Q: What does r2SCAN meta-GGA give for a (010)-oriented Sr2CdWO6 surface [P2_1/c] (O termination above O)?
A: The calculated gap at face is 2.66 eV.

Task: estimate the r2SCAN meta-GGA result for a (100)-oriented ErMoB4 surface [Pbam] (B (out of ErMoB) termination above B, ErMo (out of ErMoB) and B) (remark: 4f levels left out).
Answer: calculated gap at face 0.00 eV

Task: estimate the r2SCAN+rVV10 result for a (100)-oriented SO3 surface [P2_1/c] (2 O termination above S).
Answer: calculated gap at face 6.12 eV

Task: estimate the r2SCAN+rVV10 result for the (10-1) surface of ZrSe2S [P21/m] (ending in S over 2 Se).
Answer: calculated gap at face 0.60 eV

Task: estimate the r2SCAN+U result for the (001) surface of CoSO4 [Cmcm] (ending in half a plane of Co over O).
Answer: calculated gap at face 2.84 eV

Q: What does r2SCAN+rVV10 give for the (010) surface of K3Os(SO2)(CN)4·H2O [P-1] (ending in H over OH (out of ONH), N (out of ONH) and KC)?
A: The calculated gap at face is 2.64 eV.

Q: What does r2SCAN+U give for a (010)-oriented SrVO3 surface [P2_1/m] (SrVO3 termination above SrVO3)?
A: The calculated gap at face is 1.13 eV.

Task: estimate the r2SCAN+rVV10 result for a (001)-oriented anti-K2NiF4-type K4OBr2 surface (K termination above Br).
Answer: calculated gap at face 1.31 eV

Task: estimate the r2SCAN meta-GGA result for the (001) surface of Mg2WO5 [Cmcm] (ending in Mg over O).
Answer: calculated gap at face 2.85 eV

Q: What does r2SCAN meta-GGA give for a (001)-oriented BaZn2Si2O7 surface [Cmcm] (a half-occupied layer of Zn termination above 2 O)?
A: The calculated gap at face is 3.90 eV.

Q: What does r2SCAN meta-GGA give for a (100)-oriented InF2 surface [C2/c] (a half-occupied layer of In termination above F)?
A: The calculated gap at face is 1.37 eV.

Q: What does r2SCAN+rVV10 give for a (111)-oriented C9H7BrCuN3O2 surface [P-1] (OH2 (out of C4O2H4) termination above C4OH2 (out of C4O2H4) and CuC4N2H)?
A: The calculated gap at face is 1.18 eV.

Task: estimate the r2SCAN meta-GGA result for a (010)-oriented SiO2 surface [Ibam] (O termination above Si).
Answer: calculated gap at face 4.50 eV

Task: estimate the r2SCAN+rVV10 result for a (101)-oriented As2SeS2 surface [P2_1/c] (AsSeS termination above As2S2).
Answer: calculated gap at face 1.23 eV

Task: estimate the r2SCAN+rVV10 result for a (001)-oriented BaLaAuTe3 surface [Cmcm] (a half-occupied layer of BaAuTe termination above Te).
Answer: calculated gap at face 0.85 eV

Task: estimate the r2SCAN+U result for a (100)-oriented AgFe(SeO3)2 surface [Pna2_1] (O termination above O, Se, O and Ag).
Answer: calculated gap at face 1.50 eV